Calculated properties

Cd₉In₁₄GeS₃₂ [C2/m, #12] by r2SCAN -> B0 73 GPa